Simulation summary

According to hybrid DFT (HSE06), neutral antisite aluminum on the rhodium sublattice (Al$_{Rh}$) in Al$_{3}$Cu$_{2}$Rh (P$\bar{3}$m1, No. 164) (36-atom cell, μ$_{i}$ = μ$_{i}$(pure element)) (remark: doubtful: it includes the strain energy of another functional's geometry) has a formation energy of 3.5 eV.